Computed values

CdFeSTe in Pmmm, #47 was studied in DFT (PBEsol), where its formation energy equals 0.02 eV/atom.
Zn4SSeTe2 in P3m1, #156 was studied in PET-OMAD-S (machine-learned potential), where its formation energy equals -0.52 eV/atom.
inverse perovskite LiBaF3 was studied in r2SCAN meta-GGA, where its formation energy equals -3.76 eV/atom.
Within DFT-LDA, TiSnS4 in I-4 is found to have a formation energy of -0.75 eV/atom.
Ge3Sb2Se3Te3 in C2/m, #12 was studied in optB88-vdW (remark: doubtful: it includes the strain energy of another functional's geometry), where its formation energy equals -0.11 eV/atom.
YIn5N6 in P2/m, #10 was studied in DFT (PBE) (remark: doubtful: it includes the strain energy of another functional's geometry), where its formation energy equals 0.00 eV/atom.
cubic PbZrO3 in Pm-3m was studied in vdW-DF-C09, where its formation energy equals -2.70 eV/atom.
Within revPBE, ScInAl2N4 in Pm, #6 (remark: doubtful: it includes the strain energy of another functional's geometry) is found to have a formation energy of -0.81 eV/atom.
Within DFT-LDA, TiCrI6 in R3, #146 is found to have a formation energy of -1.08 eV/atom.
Within DFT (PBEsol), In2Sc5N7 in I-4m2, #119 is found to have a formation energy of -1.23 eV/atom.
Within PBE+U, Na2CoMo2O8 in P-1 is found to have a formation energy of -1.98 eV/atom.
LiSbSe2 in Cm was studied in PET-MAD-S 1.6 (machine-learned potential), where its formation energy equals -0.71 eV/atom.
Ti11Cr2In3 in Pmm2 was studied in DFT (PBE), where its formation energy equals 0.01 eV/atom.
α-Ta5Si3 (Fmmm symmetry prior to relaxation) was studied in DFT (PBEsol), where its formation energy equals -0.67 eV/atom. As measured, Ta5Si3 (I4/mcm) has a formation enthalpy of -76 kcal/mol, or -0.412 eV/atom (298 K).
Within DFT (PBE), Sr2HfSnO6 in P4/mmm is found to have a formation energy of -2.79 eV/atom.
Within PET-OMAD-S (machine-learned potential), B4N3P in P-43m is found to have a formation energy of -0.65 eV/atom.
TaRu in R-3m, #166 was studied in DFT (PBE) (remark: doubtful: it includes the strain energy of another functional's geometry), where its formation energy equals 0.01 eV/atom.
Cu2GaAlSe4 in I-4 was studied in PET-OMat-S (machine-learned potential), where its formation energy equals -0.55 eV/atom.
Within PET-MAD-S 1.6 (machine-learned potential), Al5P2As3 in R3m, #160 is found to have a formation energy of -0.66 eV/atom.
RuWO5 in Amm2 was studied in DFT (PBE) (remark: doubtful: it includes the strain energy of another functional's geometry), where its formation energy equals -1.56 eV/atom.
Within rev-vdW-DF2, Cd2SSe in P4/nmm, #129 is found to have a formation energy of -0.55 eV/atom.
In2AlGaTe6 in P1 was studied in MACE-MPA-0 (machine-learned potential), where its formation energy equals -0.37 eV/atom.
Within r²SCAN+D3(BJ), GeC in P6_3/mmc, #194 is found to have a formation energy of 0.82 eV/atom.
Y4Te2Se in R-3m was studied in DFT (PBEsol), where its formation energy equals -1.28 eV/atom.
HfZr3S8 in Pmmm was studied in DFT (PBEsol), where its formation energy equals -1.34 eV/atom.
InCu7O4 in P2/m, #10 was studied in DFT (PBEsol), where its formation energy equals -0.40 eV/atom.
Within r²SCAN+rVV10, GaHfP2F in P-6m2, #187 is found to have a formation energy of -1.13 eV/atom.
Within DFT (PBE), Co4InP in P-6m2, #187 is found to have a formation energy of 0.15 eV/atom.
Within DFT-LDA, Sn3SiC4 in P-43m, #215 (remark: doubtful: it includes the strain energy of another functional's geometry) is found to have a formation energy of 0.62 eV/atom.
TaNbS5 in Amm2, #38 was studied in optB88-vdW, where its formation energy equals -0.84 eV/atom.
LaNi4B4 in P4_2/n, #86 was studied in DFT (PBE), where its formation energy equals -0.38 eV/atom.
BaCaTa2O6 in I-42m was studied in MACE-MPA-0 (machine-learned potential), where its formation energy equals -2.95 eV/atom.